DFT results

At the r2SCAN on r2SCAN+rVV10 geometries level, a Wulff-shaped particle of zinc blende (F-43m) ZnO (with water at a chemical potential of -1.5 eV from a free molecule's energy at 0 K, from bulk and surface energies alone) (remark: the same calculation in r2SCAN+rVV10 missed its lab check) shows an equivalent sphere diameter below which it is more stable than the wurtzite (P63mc) phase (at that phase's density) of 2.2 nm.